Calculated properties

According to ωB97X-D3(BJ), the transition state of the gas-phase protolysis SiHClI2 + HI → SiHI3 + HCl (singlet path) has a distance between the Si and Cl atoms of the bond being broken of 2.35 angstrom, a Mayer bond order for the Si-Cl bond being cleaved of 0.65, a distance between the H and I atoms of the bond being broken of 2.13 angstrom, a Mayer bond order for the H-I bond being cleaved of 0.27, a r(Si–I) for the bond being formed of 2.73 angstrom and a Si–I Mayer bond order (forming bond) of 0.73. At the r2SCAN+rVV10 level, the reaction O-H* + FeCp2 → O-Fe(C5H5)* + CpH (first ligand exchange) on α-cristobalite SiO₂(101) with 4.9 single Si-OH groups per nm² (periodic surface cell, 1.63 nm²) (remark: a structure isn't fully relaxed; its electronic state is in doubt) shows a zero-point vibrational contribution to the activation energy out of the adsorbed precursor state of -0.19 eV and a zero-point energy correction to the transition-state energy relative to the separated reactants of -0.17 eV. According to rev-vdW-DF2//r2SCAN+rVV10, the reaction OH(surface) + HF(g) → F(surface) + H2O(g) on OH-terminated a-Al₂O₃ (rearranged) after substitution of F for 1.8 OH per nm² (1.11 nm^2 surface supercell) (remark: not checked against measurements; a lower structure may exist; one patch of a glass that a learned potential made) has a ΔEr averaged over the coverage interval starting at 0.9 nm⁻² and ending at this coverage of -0.34 eV. At the optB88-vdW//rev-vdW-DF2 level, adsorbed SiCl₄ on the Ni-terminated δ-phase Ni₂Si(100) slab (lattice parameters b < a < c) with a preadsorbed Si coverage of 13.4 nm⁻² (cell cross-section 1.05 nm^2) (remark: the same calculation in rev-vdW-DF2 missed its lab check on clean surfaces) shows a ΔE_ads (negative for stable adsorption) of -0.55 eV. At the optB88-vdW//rev-vdW-DF2 level, the reaction ZrBr4(g) + 3 Al(CH3)3(g) → ZrAl3(s) + 5/2 C2H6(g) + 4 CH3Br(g) (remark: this method missed its lab check, putting depositions too far uphill) shows a ΔE_elec of reaction of 3.09 eV, a ΔrG at 200 °C, pi = 1 bar for every gas of 2.84 eV, a ΔrG at 300 °C, pi = 1 bar for every gas of 2.74 eV and a ΔrG at 400 °C, pi = 1 bar for every gas of 2.66 eV. According to r2SCAN on HSE06 geometries, N on O's site next to Y on Zr's site in ZrSiO4 in I41/amd (charge 0, spin 1, about Cs symmetry, nucleus: N with 1 Si at 1.78 Å, 1 Zr at 2.26 Å and 1 Y at 2.69 Å, part of the defect and with the most spin) (remark: in a test radical the isotropic part was over 25% off the all-electron value) has an a_iso(¹⁴N) of 43.8 MHz and a dipolar hyperfine coupling T of ¹⁴N (A∥ = A_iso + 2T) of -20.4 MHz. At the r2SCAN+rVV10 level, RuCp2 adsorbed on bare NiSi(010), in the setting Pnma, whose b is the shortest axis (coverage 0.89 × 10¹⁴ cm⁻², molecular state) (remark: partly dissociated, with a bond stretched by over 18%; the thin slab distorts; the surface is metastable, as it has a lower form) shows a Bader charge on the adsorbate (net, positive for electron loss) of -0.76 e and a change in work function on adsorption (ΔΦ) of -1.08 eV. At the harmonic transition-state theory on r2SCAN+rVV10//rev-vdW-DF2 level, the reaction IrCp(CO)2* → Ir(cyclo[CCHCHCHCH])(CO)2* + H* on Ir(111) (remark: the same calculation in rev-vdW-DF2 missed its lab check on barriers; an adsorbate's ring lies on the surface, and has nearly left its metal) shows a log10 of the forward rate constant in s⁻¹ at 200 °C of 7.9, a log10 of the forward rate constant in s⁻¹ at 300 °C of 8.9, a log10 of the forward rate constant in s⁻¹ at 400 °C of 9.6 and a log10(k_rev/s⁻¹) at 300 °C, per site at unit coverages of 3.5. At the rev-vdW-DF2 level, H/IrAl(110) (Al/Ir termination, F precoverage 9.8 nm⁻²) (cell cross-section 1.02 nm^2) (remark: the surface itself rearranges; the layer has a lower arrangement that the search missed; the search may have missed a lower arrangement of the layer; may include a further rebuilding of the surface) shows a Bader charge on the adsorbate (net) of -0.10 e, a ΔΦ_ads of -0.10 eV and a maximum harmonic vibrational wavenumber of the adsorbate of 2032 cm-1. According to HISS, an O vacancy with added 2 H near the interface of SiO2 on the polar faces of 4H-SiC (model 3) (0.8 Å into the a-SiO₂ from interface 1, (0001) Si face of 4H-SiC in contact with SiO₂) (remark: one site in one model; the same calculation in HSE06 missed its lab check) has an ε(+2/0) − E_VBM, 4H-SiC of 1.13 eV. According to HSE06 (partly with r2SCAN force constants) + T-matrix and Boltzmann transport, an interstitial Mg atom (Mgᵢ) in diamond (C) (charge state -2, free-carrier scattering neglected, defect concentration 1 × 10²⁰ cm⁻³) (remark: the same calculation in r2SCAN missed its lab check on dopants that give free carriers; from a small supercell, whose images affect the defect strongly) has an average inverse relaxation time for phonon-defect scattering at 4 THz of 2.0 ns⁻¹, an average inverse relaxation time for phonon-defect scattering at 6 THz of 21 ns⁻¹, an average inverse relaxation time for phonon-defect scattering at 8 THz of 310 ns⁻¹, an average inverse relaxation time for phonon-defect scattering at 12 THz of 250 ns⁻¹, an average inverse relaxation time for phonon-defect scattering at 16 THz of 230 ns⁻¹ and an average inverse relaxation time for phonon-defect scattering at 24 THz of 210 ns⁻¹. According to r²SCAN, Ga diffusion by exchange with a vacancy in W₂C in P-31m, No. 162 (W-site substitutional–vacancy pair, vacancy also on the W site) (remark: this method missed its lab check) has an Ea for diffusion at constant cv of 2.44 eV. At the G0W0@ωB97X-D3(BJ)//ωB97X-D3(BJ) level, gaseous GeCl(NH2)3 (name: triaminochlorogermane) shows an EB of occupied level 1 (numbered from the HOMO, degenerate levels grouped) of 10.3 eV, an EB of occupied level 2 (numbered from the HOMO, degenerate levels grouped) of 11.8 eV, an EB of occupied level 3 (numbered from the HOMO, degenerate levels grouped) of 13.5 eV, an EB of occupied level 4 (numbered from the HOMO, degenerate levels grouped) of 14.1 eV, an EB of occupied level 5 (numbered from the HOMO, degenerate levels grouped) of 16.9 eV and an EB of occupied level 6 (numbered from the HOMO, degenerate levels grouped) of 18.2 eV. According to RPBE, CuI in F-43m (in shear on (111) along [-1-12], other stresses relaxed) (remark: the same calculation in r2SCAN missed its lab check) has an ideal shear strength τ_max (first peak of true stress vs. strain) of 2.64 GPa. At the G0W0@ωB97X-D3(BJ)//ωB97X-D3(BJ) level, gaseous Ge(OMe)2 (name: dimethoxogermanium) (remark: not checked against measurements) shows an EB of occupied level 12 (numbered from the HOMO, degenerate levels grouped) of 22.2 eV and an EB of occupied level 13 (numbered from the HOMO, degenerate levels grouped) of 30.5 eV. At the r2SCAN+rVV10 level, Hf₀.₂₅Zr₀.₇₅O₂ (Pca2₁) doped with Si at 6.25% of the cation sublattice (0 GPa, Zr₂₃Hf₇Si₂O₆₄ quasirandom supercell, single configuration) (remark: a more distorted form of the stress-free polar phase is lower) shows an average effective coordination number of Si of 5.2, a mean bond length around Si of 1.794 angstrom, an average effective coordination number of Zr of 6.4, a mean bond length around Zr of 2.131 angstrom, an average effective coordination number of Hf of 6.3 and a mean bond length around Hf of 2.110 angstrom.